Computed values

InScAlN3 in #4 by PBE -> enthalpy of formation -1.13 eV atom⁻¹
ordered Cd0.2Zn0.8Te in #160 by SevenNet-l3i5+D3(BJ) (machine-learned potential) -> V/N 29.5 Å3/atom
MnPtNi6 in P4/mmm by revTPSS -> electronic DOS in a window of about ±0.2 eV centered on the Fermi energy 1.299 states/eV per atom, spin polarisation near the Fermi level -47.04 %, highest spin moment of any atom 3.254 Bohr magnetons
MgCdZn4O6 in P2/m, -0.8% biaxial strain in the (001) plane by mBJ -> CBM effective mass 0.31 m0
ordered In0.5Ga0.5AlO3 in #146 by PBE -> calculated E_g (direct) 3.410 eV
Ag6ZnSn in #25 by PET-OMAD-S (machine-learned potential) -> bulk elastic modulus 98 GPa
HfSi3O8 in #65 by PET-MAD-S 1.6+D3(BJ) (machine-learned potential) -> V/N 8.9 Å3/atom
GeSe (germanium monoselenide), freestanding sheet, biaxial in-plane strain ε = -2% by PBEsol -> IP 3.92 eV